First-principles data

We ran HISS on interstitial O near the interface of amorphous Al2O3 on bixbyite In2O3(001) (0.0 Å into the amorphous Al2O3 from interface 2, bonded to 1 Al + 1 In + 1 O at charge +2, bonded to 4 In at charge -2) (remark: one site in one model; a metastable level in HSE06; the defect moves or rebonds away from this site; its depth differs with its charge; the same calculation in HSE06 missed its lab check) and found that its thermodynamic charge transition level ε(-1/-2) above the valence-band maximum of bixbyite In<sub>2</sub>O<sub>3</sub> is 2.56 eV.